Calculated properties

DFT-PBEsol gives the (100) surface of PdAu4In (space group C2/m) (4.3 Å film) (remark: doubtful) a density of states within about 0.2 eV of the Fermi level of 0.343 states/eV per atom.

DFT (LDA) gives a Mo atom occupying a Nb lattice site in Sc2NbZn (space group P4/mmm) (sublattice concentration 1/8) (remark: doubtful: the average over energy may be far from the value at the Fermi level itself, and can even change the other way) a density of states within about 0.4 eV of the Fermi level of 0.990 states/eV per atom.